Simulation summary

When tetragonal CuMnIr2Mg8 (space group P422) is calculated with AM05 (remark: not the ground state; doubtful: it includes the strain energy of another functional's geometry), the mixing enthalpy with respect to I422 Mg4IrCu and I422 Mg4IrMn is 0.705 meV/atom.